DFT results

When an Au_Cu center in Ru-Co-Cu compound RuCo5Cu2 (P-6m2) (12.5% Au) is calculated with DFT (r2SCAN), the lattice constant a is 2.538 Å, the lattice constant c is 16.67 Å, the mean distance from the doped site to its 12 nearest neighbours is 2.625 Å and the change in volume per atom is 1.727 %. We ran DFT-PBEsol on a (010) film of Y6C2NTe3 (about 11 Å thick ({11-20} on the underlying hexagonal axes)) and found that its lattice constant a is 6.522 Å, its lattice constant b is 7.214 Å, its mean distance to the nearest neighbour is 2.523 Å and its height between the outermost atoms is 10.33 Å. We ran DFT-PBEsol on a Cd_Mn center in V-Mn-Al compound VMn2Al5 (I4/mmm) (1 in 8) and found that its lattice constant a is 3.832 Å, its lattice constant c is 15.15 Å, its mean distance from the doped site to its 12 nearest neighbours is 2.702 Å and its change in volume per atom is 2.247 %. When Ge substituting for Al in AgCd2AlS4 (I-42m) (1 in 4) is calculated with DFT (r2SCAN), the lattice constant a is 5.836 Å, the lattice constant c is 11.06 Å, the mean distance from the doped site to its 4 nearest neighbours is 2.371 Å and the change in volume per atom is 1.209 %. We ran DFT (r2SCAN) on As substituting for O in hexagonal LiO (P63/mmc) (2.78% As) and found that its lattice constant a is 3.159 Å, its lattice constant c is 7.717 Å, its mean distance from the doped site to its nearest neighbour is 1.824 Å and its change in volume per atom is 4.690 %. We ran DFT (r2SCAN) on a Hg_In center in indium iron fluoride (InFeF3) (Pm-3m) (1 in 8) and found that its lattice constant a is 4.149 Å, its mean distance from the doped site to its 12 nearest neighbours is 3.056 Å and its change in volume per atom is -0.273 %. We ran DFT (r2SCAN) on ordered In0.25Ga0.5Al0.25P (Pm) and found that its lattice constant a is 6.822 Å, its lattice constant b is 3.937 Å and its lattice constant c is 6.835 Å. We ran DFT (r2SCAN) on Sb substituting for Pd in K2PdS2 (Immm) (1 in 7) and found that its lattice constant a is 3.656 Å, its lattice constant b is 7.207 Å, its lattice constant c is 9.426 Å, its mean distance from the doped site to its 4 nearest neighbours is 2.674 Å and its change in volume per atom is 2.730 %. When Ni6In2SnSb (P-6m2) is calculated with DFT (r2SCAN), the lattice constant a is 4.156 Å, the lattice constant c is 10.28 Å, the density is 8.878 g/cm³, the mean distance to the nearest neighbour is 2.475 Å and the shortest distance between two atoms is 2.399 Å. We ran DFT (r2SCAN) on In5Ga2P4As3 (Cm) and found that its lattice constant a is 7.179 Å, its lattice constant b is 4.145 Å and its lattice constant c is 23.95 Å. When La2WMoC3 (Cm) is calculated with DFT (r2SCAN), the lattice constant a is 12.51 Å, the lattice constant b is 3.461 Å, the lattice constant c is 6.012 Å, the density is 8.521 g/cm³, the mean distance to the nearest neighbour is 2.217 Å and the β of the conventional cell is 117.3 °. When W substituting for Sc in ScTa2Al4 (I4/mmm) (1 in 4) is calculated with DFT (r2SCAN), the lattice constant a is 6.701 Å, the lattice constant c is 5.396 Å, the mean distance from the doped site to its 4 nearest neighbours is 2.753 Å and the change in volume per atom is -1.934 %.